Task: estimate the r²SCAN molecular dynamics result for the recoil ejection of O from the surface of F-bearing amorphous Al2O3, rearranged (single recoil event of 12.66 eV, O knocked outward at 0° to the surface normal, starting 1.41 Å below the highest atom, 3 O-Al bonds to the substrate, 1.11 nm² supercell at 0 K) (remark: a learned potential made the glass).
Answer: force on oxygen directed back towards the surface at 58.94 fs 0.45 eV/Å